Calculated properties

an isolated pair of neutral Ne and P atoms, lowest electronic state found, relative to the separate atoms | scalar-relativistic LDA (remark: not checked against measurements) | pair interaction energy at an interatomic distance of 1.4 Å: 5.950 eV | pair interaction energy at an interatomic distance of 1.5 Å: 4.329 eV | pair interaction energy at an interatomic distance of 1.6 Å: 3.286 eV | pair interaction energy at an interatomic distance of 1.8 Å: 2.177 eV | pair interaction energy at an interatomic distance of 2 Å: 1.172 eV | pair interaction energy at an interatomic distance of 2.2 Å: 0.553 eV
clean (10-10) surface of GaN following HF adsorption to a coverage of 2.0 molecules/nm², simulation cell with a 0.99 nm² cross-section parallel to the surface | r2SCAN+rVV10 | pre-modification mean Bader charge of surface N that becomes bonded to 1 added H: -1.59 e | mean net atomic charge (Bader) after modification, surface N with 1 added H neighbours: -1.50 e | starting mean length of the surviving N–Ga back bonds at surface N to which 1 added H will be bonded: 1.858 Å | mean bond distance from surface N carrying 1 added H to its back-bonded Ga neighbors, intact bonds, after modification: 1.938 Å
adsorbate-free W(110) against non-crystalline Si3N4 with 4.3 NH2 and 4.3 NH per square nanometre, initial uptake of tetrakis(ethylmethylamido)hafnium after the inhibitor bis(dimethylamino)dimethylsilane (100 Pa; a full layer wherever it stays), precursor pressure at the surface 10 Pa | transition-state theory on optB88-vdW//r2SCAN+rVV10 (no better than guessing on published processes) (remark: r2SCAN+rVV10 missed its lab check on sticking probabilities; first steps on ideal surfaces, not a film's selectivity; one patch of a glass that a learned potential made; the slab has a lower form; this approach missed its lab check on selectivity; uptake on W(110) may be too high) | log10 of the ratio of the uptake rate on W(110) to that on Si3N4 at 150 °C: -19.0 | log10 of the ratio of the uptake rate on W(110) to that on Si3N4 at 250 °C: -17.3 | log10 of the ratio of the uptake rate on W(110) to that on Si3N4 at 350 °C: -15.1
NiSi2 (021), fluorite structure, unreconstructed, terrace ending in a whole Si-Ni-Si layer, vicinal to (111), third lowest-energy edge termination in PBEsol at midway chemical potentials, whose least coordinated atom is Si with 4 neighbours, stoichiometric | RPBE on rescaled PBEsol geometries (remark: not checked against measurements) | surface energy per unit area: 1.28 J m⁻²
(111) face of bare nickel, ordered monolayer of the thiol C2H6S (R-SH → RS* + ½ H2, R = ethyl), 1-molecule cell, 3.85 molecules/nm² | rev-vdW-DF2 (remark: not checked against measurements) | energy of reaction per attached molecule starting from the unfunctionalised substrate and the gas (negative if downhill): -1.76 eV | energy change per unit area on reaction of the gas with the uncoated surface (negative if energy is released): -6.8 eV/nm² | WF of the uncoated surface: 5.37 eV
otherwise H-covered Si(110), band of the Si-H stretch of SiH bonded to three Si (3 modes per cell) at the reacting site after the step SiHCl3(g) → SiHCl2* + Cl* (at two bonded surface atoms (bare Si and bare Si)), 1.3 nm² cell | rev-vdW-DF2 (remark: not checked against measurements; the product may have lower forms) | integrated IR absorption intensity per cell, polarised along the surface normal: 12 km/mol
non-crystalline In–Ga–Zn oxide with [In]:[Ga]:[Zn] = 4:2:3, Ga atom (bonded to 4 O; 2.50 Å from the defect) at an O vacancy holding one H (charge -1; as H on metal; the missing O was bonded to 1 In, 1 Ga and 1 Zn; nearest metals Zn at 1.8 Å, In at 1.8 Å, In at 2.8 Å, In at 2.9 Å and Ga at 3.1 Å) | HSE06 on r2SCAN geometries (remark: such values missed their lab check; a learned potential made the glass; metals trap two of the electrons, and in HSE06 such forms are almost never as stable as charge +1; the sign means little, as η is near 1) | ⁷¹Ga NMR quadrupolar coupling parameter C_Q: 15.2 MHz
bare, unpassivated (110) RuAl, C atom (bonded to O and W; one of 3 alike) of intact adsorbed W(CO)6, areal coverage of 1.00 per square nanometer | r2SCAN on r2SCAN+rVV10 geometries (remark: at best metastable, as a reacted form is lower) | ground-state q_Bader(C): 0.91 e | q_Bader(C) with the core hole (hole charge included): 0.25 e | adsorbate's uptake of Bader electrons in response to core ionisation (overstates the charge transfer): 0.91 | peak-to-peak variation of the initial-state carbon 1s shift among like atoms: 0.15 eV
elementary step cyclo[CH2CH2CHCHCH]* → c-C5H6* + H* on CoSi(100) (Co/Si termination) | rev-vdW-DF2 (remark: not checked against measurements) | surface reaction energy ΔE, each adsorbate in its own cell: 0.40 eV
orthorhombic TiCu4 [Pnma], crystal structure from r2SCAN, cell edges b, a, c in order of increasing length | HSE06 | average carrier speed at the Fermi level: 4.45 ×10⁵ m/s
Si0.5Ge0.5(100)-(2×1):Cl surface with one Cl bonded to each dimer atom, recoil ejection of Cl from the surface, outermost Cl atom with 1 Cl-Ge bond to the surface, recoil along the outward surface normal, 1.22 nm² cell, 0 K | r2SCAN+rVV10 on r2SCAN geometries (remark: not checked against measurements) | energy cost of removing a neutral chlorine atom with all atomic positions fixed: 3.67 eV
hexagonal InN [P6_3mc], I2-type BSF on (0001), biaxially stretched by 2% in the plane, recurring with a period of 51 Å | r²SCAN (remark: not checked against measurements) | computed decrease in band gap: 0.090 eV | valence-band offset relative to the perfect crystal (positive when the edge is higher): 0.088 eV | conduction band offset relative to the perfect crystal (positive upward): -0.002 eV